Computed values

1. cubic perovskite thallium manganese chloride, transition: Néel: r2SCAN linear response Weiss constant θ from linear-response J_ij -225 K, magnon band width W_mag (linear-response method) 22 meV, spin-wave velocity (linear response) 9.5 km/s; vs observed: Curie-Weiss temperature = -231 K (powder, fit above 160 K)